First-principles data

ZrNi2Si2 (No. 139), Zn incorporated on the Si sublattice, substituted fraction x = 1/10 / r²SCAN+rVV10+SOC / substitution energy: 1.66 eV
Sc4C2SbP (No. 187), Sn incorporated on the Sb sublattice, substituted fraction x = 1/4 / HSE (remark: doubtful: it includes the strain energy of another functional's geometry) / substitution energy: 0.23 eV
ScTi5N6 (No. 12), S incorporated on the N sublattice (site 2 of 2), substituted fraction x = 1/24 / LDA (remark: doubtful: it includes the strain energy of another functional's geometry) / substitution energy: 3.10 eV
A15 Cr3Rh, Fe incorporated on the Rh sublattice, substituted fraction x = 1/8 / GGA-PBEsol (remark: doubtful: the cells may be in different spin or electronic states, so their differences needn't come from the stated change) / substitution energy: -0.22 eV
MAX-phase Zr2InN, Se incorporated on the N sublattice, substituted fraction x = 1/8 / r²SCAN / substitution energy: 3.23 eV
Sr2Cu3Ga4Ge (No. 115), In incorporated on the Ge sublattice, substituted fraction x = 1/4 / HSE / substitution energy: 0.03 eV
Cd3Hg3S4Se2 (No. 156), P incorporated on the Se sublattice (next to 4 Cd), substituted fraction x = 1/6 / PBEsol+D3 (remark: doubtful: it includes the strain energy of another functional's geometry) / substitution energy: 1.83 eV
kesterite-type Cu2ZnGeS4, Sc incorporated on the Zn sublattice, substituted fraction x = 1/5 / r²SCAN / substitution energy: -1.28 eV
ZrNbW4 (No. 216), Hf incorporated on the Zr sublattice, substituted fraction x = 1/4 / rev-vdW-DF2 (remark: doubtful: it includes the strain energy of another functional's geometry) / substitution energy: -0.16 eV
ordered Rb0.5Na0.5MgP (No. 99), Ba incorporated on the Rb sublattice, substituted fraction x = 1/8 / LDA (remark: doubtful: it includes the strain energy of another functional's geometry) / substitution energy: -0.29 eV
wurtzite-stannite Cu2CdSiS4, As incorporated on the S sublattice (site 1 of 3), substituted fraction x = 1/16 / HSE (remark: doubtful: it includes the strain energy of another functional's geometry) / substitution energy: 1.92 eV
PdPbF6 (R-3), Br substituting for F, 1 in 24 / vdW-DF-cx (remark: doubtful: it includes the strain energy of another functional's geometry) / substitution energy: 1.60 eV